Simulation summary

Crystal & Space group & Functional & Result \\
\hline
Zr$_{3}$ZnAl$_{3}$ & C2/m & DFT-r2SCAN & colour CIELAB (L*) 74; colour CIELAB (a*) 1; colour CIELAB (b*) 1; colour CIELAB (C*) 2 \\
AgPd$_{3}$Te$_{6}$ & R3 & r²SCAN+rVV10 & electrons per atom (filled shells, Ag 4d) 9.8; band centre from the Fermi level (filled shells, Ag 4d) -4.77 eV; electrons per atom (filled shells, Pd 4d) 9.2; band centre from the Fermi level (filled shells, Pd 4d) -3.72 eV; electrons per atom (filled shells, Te 5s) 1.9; band centre from the Fermi level (filled shells, Te 5s) -11.63 eV \\